DFT results

the breaking of the silicon-silicon bond in Si(SiH3)F2-SiH3 (a molecular model of silicon) by the F⁻ ion in water (3 further explicit waters, etchant at 1 mol/L, associative path) was studied in PBE0-D3(BJ)/SMD//B3LYP-D4 (remark: this method missed its lab check; no saddle was found, so a constrained structure stands in for it; in ωB97M-V/SMD it lies below a neighboring minimum, so is no barrier from that side), where its Gibbs energy of the first transition state relative to the separated reactants (Si-F forms, 25 °C) equals 32.2 kJ/mol.

An unsupported (111) film with a thickness of 0.71 nm, made of Al3Sc [Pm-3m] (3 atomic layers, with 3.5 O atoms/nm² adsorbed in an ordered layer on the top face, 300 K, current along [1-21]) was studied in DFT-r2SCAN (remark: not checked against measurements), where its ballistic conductance per width equals 3.12 G₀/nm, its ballistic conductance per cross-sectional area equals 0.341 ×10¹⁵ S/m², its ratio to the bulk's ballistic conductance per area equals 0.607 and its ratio to the bulk's conductivity (at the same constant relaxation time) equals 0.285.

electron-impact dissociative attachment of Rh(O)H2 gas forming Rh(O)H and H⁻ was studied in ωB97M-V//ωB97X-D3(BJ) (remark: not checked against measurements), where its thermochemical threshold energy at 0 K equals 1.69 eV.

Within RPBE ΔSCF on r2SCAN+rVV10 geometries, a C atom (in CH3; bonded to 3 H, and to 3 Ru of the surface) of reacted AlHMe2 (split into CH4Al (on O and Ru) and CH3 (on Ru)) on 0.25 ML O(hcp)/Ru(0001)-(2×2) (coverage 0.99 per nm²) (remark: not checked against measurements; other products may be lower) is found to have a core-level C 1s binding-energy shift (relative to C bonded to 3 H and Al in gaseous AlHMe2, after adding the adsorbate-free surface's work function) of -0.66 eV.